First-principles data

## Ba2SnZn (space group P21/m, no. 11), (010) slab, 9.6 Å thick film
HISS results
electron affinity: 2.26 eV

## HfO3Pb (space group P21/m, no. 11), (010) slab, 5.1 Å thick film
HSEsol results
electron affinity: 1.99 eV

## Ag2AsBa2Sb (space group P-6m2, no. 187), (11-20) slab, 9.4 Å thick film
HISS results
electron affinity: 2.65 eV

## AlCsSe2 (space group C2/c, no. 15), (100) slab, 10.6 Å thick film
SOGGA results
electron affinity: 2.40 eV

## Ba2BiFeO6 (space group Fm-3m, no. 225), (110) slab, 5.8 Å thick film
r2SCAN+rVV10 results
remark: not the ground state
electron affinity: 4.31 eV

## CoPSe (space group P21/c, no. 14), (100) slab, 11.1 Å thick film
PBEsol results
electron affinity: 4.65 eV

## Fr2SnI4 (space group I4/mmm), (100) surface, 9.2 Å film
PBEsol results
electron affinity: 3.44 eV

## O2Te (space group Fdd2, no. 43), (010) slab, 10.6 Å thick film
PBEsol+D3(BJ) results
electron affinity: 2.15 eV

## ordered LaP0.5As0.5 (space group P4/mmm, no. 123), (110) slab, 6.0 Å thick film
r2SCAN results
electron affinity: 3.36 eV

## BiBr6CdCs (space group P312, no. 149), (11-20) slab, 3.6 Å thick film
r2SCAN results
electron affinity: 3.76 eV

## ordered CdS0.5Te0.5 (space group Pmc21, no. 26), (010) slab, 15.0 Å thick film
r2SCAN results
electron affinity: 4.33 eV

## orthorhombic BeSiN2 (space group Pna21), (100) surface, 12.4 Å film
SCAN results
electron affinity: 3.12 eV